DFT results

Calculations on rhombohedral NbZr3O8 (space group R-3m, rhombohedral) with SevenNet-0 (machine-learned potential) yield a lowest zone-center optical phonon frequency (negative if imaginary) of 91.96 1/cm.